Calculated properties

Crystal & Space group & Theory & Result \\
\hline
Li3YBi2 & P-3m1 & r2SCAN & ρ$_{calc}$ 6.44 g/cm3; decomposition energy (negative if stable) -14 meV atom⁻¹; atomisation energy per atom 3.05 eV/atom; DOS(E$_{F}$) 0.016 per eV per atom \\
LuTe$_{3}$ & Cmcm, #63 & rev-vdW-DF2 & ρ$_{calc}$ 7.94 g/cm3; decomposition energy (negative if stable) 9 meV atom⁻¹; DOS(E$_{F}$) 0.26 per eV per atom \\
CsCuCl$_{3}$ & P2$_{1}$2$_{1}$2$_{1}$, #19 & r2SCAN+rVV10 & ρ$_{calc}$ 3.34 g/cm3; decomposition energy (negative if stable) 83 meV atom⁻¹; atomisation energy per atom 3.16 eV/atom \\
ZnMn$_{2}$O$_{3}$ & Imm2, #44 & r2SCAN & ρ$_{calc}$ 4.95 g/cm3; decomposition energy (negative if stable) 14 meV atom⁻¹; atomisation energy per atom 4.54 eV/atom \\